First-principles data

[DFT-PBEsol] Ga2NP in R3m, -2.4% [0001] uniaxial strain, lateral dimensions fixed: average nearest-neighbor distance ⟨dNN⟩ = 2.047 Å, min. N–1NN distance = 1.931 Å, maximum distance from N to its first-shell neighbors = 2.090 Å